Calculated properties

| formula | space group | functional | remark | result | experiment |
|---|---|---|---|---|---|
| AlC3Ta4 MAX phase | - | r2SCAN+D3 | the same as without the splitting, since it is a metal in r²SCAN+D3 | top Γ-point phonon frequency ν_max with the long-range dipole-dipole (LO-TO) correction 724 cm^-1 | - |
| pyrochlore La2Hf2O7 | Fd-3m | LDA | - | top Γ-point phonon frequency ν_max with the long-range dipole-dipole (LO-TO) correction 764 cm^-1 | - |
| rocksalt CaSe | Fm-3m | r2SCAN | - | top Γ-point phonon frequency ν_max with the long-range dipole-dipole (LO-TO) correction 265 cm^-1; LO(Γ) frequency 265 cm^-1 | zone-centre LO phonon 220 cm⁻¹ |
| rock-salt RbCl | Fm-3m | r2SCAN0 | - | top Γ-point phonon frequency ν_max with the long-range dipole-dipole (LO-TO) correction 174 cm^-1; LO(Γ) frequency 174 cm^-1 | zone-centre LO phonon 173 cm⁻¹ (NaCl structure, 80 K, inelastic neutron scattering) |
| chalcopyrite P2SnZn | I-42d | HSE06+D3 | - | top Γ-point phonon frequency ν_max with the long-range dipole-dipole (LO-TO) correction 384 cm^-1 | - |
| AlCTi2 MAX phase | - | r2SCANh | the same as without the splitting, since it is a metal in r²SCANh | top Γ-point phonon frequency ν_max with the long-range dipole-dipole (LO-TO) correction 660 cm^-1 | - |
| rocksalt PbSe | - | B3LYP | - | top Γ-point phonon frequency ν_max with the long-range dipole-dipole (LO-TO) correction 143 cm^-1; LO(Γ) frequency 143 cm^-1 | zone-centre LO phonon 133 cm⁻¹ (NaCl type, 300 K) |
| cubic O7P2Si | Pa-3 | BLYP | - | top Γ-point phonon frequency ν_max with the long-range dipole-dipole (LO-TO) correction 1288 cm^-1 | - |
| AlB2-type B2Mg | - | rev-vdW-DF2 | the same as without the splitting, since it is a metal in rev-vdW-DF2 | top Γ-point phonon frequency ν_max with the long-range dipole-dipole (LO-TO) correction 684 cm^-1 | - |
| pyrophanite (MnTiO3) | R-3 | HSEsol | - | top Γ-point phonon frequency ν_max with the long-range dipole-dipole (LO-TO) correction 776 cm^-1 | - |
| delafossite CuGaO2 | R-3m | r2SCANh | - | top Γ-point phonon frequency ν_max with the long-range dipole-dipole (LO-TO) correction 772 cm^-1 | - |
| rhombohedral Cr2O3 | R-3c | PBE0 | - | top Γ-point phonon frequency ν_max with the long-range dipole-dipole (LO-TO) correction 756 cm^-1 | - |
| pyrope garnet Al2Mg3O12Si3 | - | PBE+D3 | - | top Γ-point phonon frequency ν_max with the long-range dipole-dipole (LO-TO) correction 1037 cm^-1 | - |
| AlC2Ti3 MAX phase | - | vdW-DF2 | the same as without the splitting, since it is a metal in vdW-DF2 | top Γ-point phonon frequency ν_max with the long-range dipole-dipole (LO-TO) correction 616 cm^-1 | - |
| orthorhombic PdSe2 | - | revTPSS | the same as without the splitting, since it is a metal in revTPSS | top Γ-point phonon frequency ν_max with the long-range dipole-dipole (LO-TO) correction 256 cm^-1 | - |
| perovskite KCuF3 | I4/mcm | r2SCAN | with HSE06's ε∞ | top Γ-point phonon frequency ν_max with the long-range dipole-dipole (LO-TO) correction 565 cm^-1 | - |
| Ti3GeC2 | P63/mmc | r2SCAN0 | the same as without the splitting, since it is a metal in r²SCAN0 | top Γ-point phonon frequency ν_max with the long-range dipole-dipole (LO-TO) correction 712 cm^-1 | - |
| hcp Mg | P6_3/mmc | PBE0 | the same as without the splitting, since it has no polar mode | top Γ-point phonon frequency ν_max with the long-range dipole-dipole (LO-TO) correction 260 cm^-1 | - |
| cubic BN | - | revPBE | - | top Γ-point phonon frequency ν_max with the long-range dipole-dipole (LO-TO) correction 1252 cm^-1; LO(Γ) frequency 1252 cm^-1 | zone-centre LO phonon 1305 cm⁻¹ (cubic, zinc blende, 298 K, Raman scattering) |
| chalcopyrite GeP2Zn | I-42d | B3LYP | - | top Γ-point phonon frequency ν_max with the long-range dipole-dipole (LO-TO) correction 389 cm^-1 | - |
| cubic FK | Fm-3m | r2SCAN+rVV10 | - | top Γ-point phonon frequency ν_max with the long-range dipole-dipole (LO-TO) correction 333 cm^-1; LO(Γ) frequency 333 cm^-1 | zone-centre LO phonon 324 cm⁻¹ |
| rock-salt SrS | Fm-3m | PBE0 | - | top Γ-point phonon frequency ν_max with the long-range dipole-dipole (LO-TO) correction 289 cm^-1; LO(Γ) frequency 289 cm^-1 | zone-centre LO phonon 284 cm⁻¹ (NaCl type) |
| sanmartinite (O4WZn) | - | PBE+D3 | - | top Γ-point phonon frequency ν_max with the long-range dipole-dipole (LO-TO) correction 873 cm^-1 | - |
| monoclinic Cl5KPb2 | P2_1/c | r2SCAN | it relaxed far from the starting structure | top Γ-point phonon frequency ν_max with the long-range dipole-dipole (LO-TO) correction 227 cm^-1 | - |